Simulation summary

Q: What does r2SCAN meta-GGA give for a Ga atom (neighbours O at 1.81, 1.84, 1.86 and 1.87 Å; nearest metal Ga at 2.93 Å; 7.22 Å from the defect) at an O vacancy holding one H (charge 0; as H on metal; the missing O was bonded to 4 Ga; nearest metals Ga at 1.7 Å, Ga at 2.0 Å, Ga at 2.1 Å, Ga at 2.1 Å and Ga at 3.3 Å) in amorphous oxide of In and Ga in the atomic ratio 1:2 (remark: not checked against measurements; a learned potential made the glass; this method's Ga and In couplings were 30 to 70% too small in two measured radicals; the isotropic part lacks core polarization; this form is never the stable one in HSE06)?
A: The isotropic ⁶⁹Ga hyperfine interaction A_iso is 55.2 MHz, the ⁶⁹Ga hyperfine tensor principal component with the smallest absolute value is 52.4 MHz, the principal value of A(⁶⁹Ga) with the second-largest magnitude is 52.6 MHz and the ⁶⁹Ga hyperfine principal value (largest in magnitude) is 60.4 MHz.

Q: What does harmonic transition-state theory on RPBE//rev-vdW-DF2 give for the reaction Ru(cymene)(chd)* → Ru(cyclo[C(C(CH3)2)CHCHC(CH3)CHCH])(chd)* + H* on Ru(10-11) (chd: 1,3-cyclohexadiene, cymene: p-cymene) (remark: an adsorbate's ring lies on the surface, and has nearly left its metal)?
A: The log10 of the reverse rate constant in s⁻¹ at 300 °C, per site at unit coverages is -11.2.

Task: estimate the r2SCAN molecular dynamics result for the recoil ejection of HfCl from the surface of amorphous HfO2 (6.7 OH per nm²) after substitution of Cl for OH at 1.7 per nm² (collective kick of the HfCl unit (shared ligands in) along the surface normal, outward, 6 Hf–O and 1 Cl–Hf bonds to the surface, Hf at −3.57 Å relative to the highest atom, 1.19 nm² cell, 0 K) (remark: not checked against measurements; may be off, as the trajectory didn't conserve energy well; it passes close to another atom; a learned potential made the glass; the threshold for a recoil of one of its atoms alone could be quite different).
Answer: E_th (Hf ejected as HfCl(OH)3) 13.1 eV

Q: What does r2SCAN with a full core hole give for an O atom (of a hydroxyl; neighbours Zn at 1.97 Å (which has 5 O), Zn at 2.03 Å (5 O), Zn at 2.10 Å (5 O); H at 0.969 Å; 0.97 Å from the defect) at interstitial H (charge +1; as a hydroxyl; nearest metals Zn at 2.4 Å, Zn at 2.5 Å, Zn at 2.6 Å, Zn at 2.6 Å and Zn at 2.7 Å) in amorphous In-Zn oxide (In:Zn = 1:5) (1 eV broadening, energy scale calibrated to ZnO's measured peak) (remark: such values missed their lab check; a learned potential made the glass; includes a lasting rearrangement of the glass)?
A: The O K-edge XANES onset energy at σ = 0.25 Mb is 533.43 eV, the O K-edge XAS intensity-weighted average energy (IWAE, 528–548 eV) is 539.63 eV, the energy position of peak 1 of 2 in the O K-edge X-ray absorption near-edge structure is 536.4 eV and the energy position of oxygen K-edge XANES peak 2 of 2 is 538.6 eV.